DFT results

Crystal	Symmetry	Functional	Result
YMgAg	Pnma	r2SCAN	formation energy per atom -0.3 eV atom⁻¹
C$_{10}$H$_9$BrRu	P2$_1$/m	HSE06	calculated minimum direct band gap 5.13 eV; calculated band gap in the presence of spin-orbit coupling 5.08 eV
La6RuAu2	P21/c	r2SCAN	ω$_p$ 1.69 eV; root-mean-square Fermi velocity 1.95 ×10⁵ m/s; figure of merit ρ$_{0λ}$ 35.8 ×10⁻¹⁶ Ω m²; minimum unscreened plasma frequency 1.59 eV; largest principal plasma frequency 1.78 eV; resistivity–mean free path product along the best axis 31.8 ×10⁻¹⁶ Ω m²
CaReBr$_6$	R-3	r2SCAN+rVV10	electric field gradient V$_{zz}$ at Ca -0.171 ×10²¹ V/m²; EFG asymmetry (Ca) 0.05; magnitude of the Ca quadrupole coupling constant 0.169 MHz; frequency of the uppermost Ca NQR line 0.036 MHz; electric field gradient V$_{zz}$ at Re -0.59 ×10²¹ V/m²; EFG asymmetry (Re) 0.23
Ca2Ni2In	Immm	r2SCAN	average Bader volume of Ca 14.6 Å³; average Bader volume of Ni 22.9 Å³; average Bader volume of In 29.0 Å³
RbPbZnBr$_5$	C2/c	r2SCAN+rVV10	atomic volume 36 Å³/atom
Y$_2$NbRh$_5$Zn$_2$	P4/mbm	r2SCAN	calculated bandgap 0.0 eV
C10H14O5	P-1	r2SCAN+rVV10	2p-projected electron count per C site in the occupied bands 2.7; DOS-weighted average of E − E$_{VBM}$ over occupied C 2p states -5.00 eV; 1s-projected electron count per H site in the occupied bands 0.7; DOS-weighted average of E − E$_{VBM}$ over occupied H 1s states -5.23 eV; 2p-projected electron count per O site in the occupied bands 4.4; DOS-weighted average of E − E$_{VBM}$ over occupied O 2p states -3.73 eV